Computed values

We ran DFT (PBEsol) on Sn at the Rh Σ3 (111)[1$\bar{1}$0] symmetric tilt GB (fcc) (solute coverage of one atom per 0.75 nm²) (remark: the same calculation in r2SCAN missed its lab check) and found that its minimum segregation energy over all sites, relative to a substitutional site in bulk Rh (negative if bound) is -0.04 eV.